With r2SCAN+rVV10, we obtain for the band of the C-H stretch of CH bonded to two C and Ru (5 modes per cell) at the reacting site after the step O-H* + RuCp2 → O-Ru(C5H5)* + CpH on α-cristobalite SiO2(101) with 4.9 single silanols per nm² (1.6 nm² cell) (remark: such values missed their lab check in r2SCAN+rVV10; the product may have lower forms) a harmonic wave number of the lowest-energy mode in the band of 3195 1/cm and a position of the band's highest-lying mode in the harmonic approximation of 3223 1/cm.